Simulation summary

Compound & Case & Method & Bader charge of Hf (ground state) [e] & Change in the Bader charge of Hf (from the perfect crystal) [e] \\
\hline
m-hafnium oxide & O self-interstitial, charge 0, on the O site with 3 Hf at 2.04 to 2.14 Å, atom: Hf with 8 O at 2.07 to 2.29 Å, 2.2 Å from the defect & r²SCAN & 2.65 & 0.00 \\